First-principles data

Q: What does DFT (r2SCAN) give for tetragonal La2SbO2 (I4/mmm)?
A: The G-modulus is 32 GPa and the Young's modulus E is 84 GPa.